Simulation summary

Task: estimate the DFT-r2SCAN result for W2Mo2Ni (P1).
Answer: volume 14.9 A^3/atom